CHNH2 adsorbed on the Ru(10-15) surface was studied in RPBE//rev-vdW-DF2 (remark: the same calculation in rev-vdW-DF2 missed its lab check), where its formation energy (gas-phase references: CH4, NH3, H2) equals 1.15 eV.

Within r2SCAN+rVV10, pyridine adsorbed on TiN(111), with a full layer of O in the places of the next N, and H on one O in three (coverage 1.08 per nm², intact) (remark: an idealized termination) is found to have a closest H···N hydrogen-bonding contact, surface O-H as donor of 1.63 Å.

Within ωB97M-V//ωB97X-D3(BJ), gaseous AlMe2(tBu) (name: (tert-butyl)dimethylaluminium) is found to have an energy of the relaxed cation relative to the cation at the neutral geometry of -0.87 eV.

Within r2SCAN+rVV10, a C atom (in C6H19HfN4; bonded to 2 H, N and C; one of 2 alike) of the adsorbed product of the step O-Hf(NEtMe)3* + N2H4 → O-Hf(NEtMe)2(NHNH2)* + HNEtMe (earlier: Hf(NEtMe)4 binds at O-H and loses NEtMe as HNEtMe) on low-cristobalite SiO2 (101) facet terminated by single silanols at 4.9/nm² (coverage 0.61 per nm²) (remark: the product may have lower forms) is found to have a shortest C-H bond distance of 1.09 Å, a longest C-H bond distance of 1.10 Å, a d_C-N of 1.46 Å, a C–C bond length of 1.53 Å and a vertical distance above the highest heavy atom of the adsorbate-free surface of 2.1 Å.

Cl substituting for one Mo atom in the outermost plane of stepped Mo(321) (Cl relaxes off the site) was studied in rev-vdW-DF2, where its perpendicular height of chlorine measured from the outermost atoms of the clean surface equals 1.20 Å, its distance of Cl from the ideal lattice position equals 1.96 Å, its d_min(Cl–Mo) equals 2.48 Å, its QTAIM charge of Cl equals -0.64 e and its largest atomic displacement in the host lattice equals 0.18 Å.

Within HSE06-D3//r2SCAN+rVV10, Zr(NMe2)4 adsorbed on bare monoclinic ZrO2(-111) (coverage 0.75 per nm², intact) (remark: not checked against measurements; at best metastable, as a reacted form is lower in r2SCAN+rVV10) is found to have an adsorbate binding energy Eb (more negative = stronger binding) of -3.96 eV.

Within LAK on r2SCAN geometries, an In atom (bonded to 4 O; 3.60 Å from the defect) at an O vacancy (charge 0; the missing O was bonded to 1 In, 1 Ga and 2 Zn; nearest metals Zn at 2.1 Å, Ga at 2.2 Å, In at 2.3 Å, Zn at 2.4 Å and Zn at 3.0 Å) in a-InGaZnO4 (low density, 4.75 g/cc) (remark: such values missed their lab check, which had only other elements; a learned potential made the glass) is found to have a C_Q (e²qQ/h) of ¹¹⁵In of -315 MHz.

a free-standing rutile (P42/mnm) SnO2(100) slab with 6 cation layers (bare) was studied in r2SCAN on r2SCAN+rVV10 geometries (remark: not checked against measurements), where its surface energy (mean of both faces) equals 1.45 J m⁻², its energy above the bulk P42/mnm rutile phase equals 459.3 meV per cation and its absolute value of the vacuum-level discontinuity across the film equals 0.00 eV.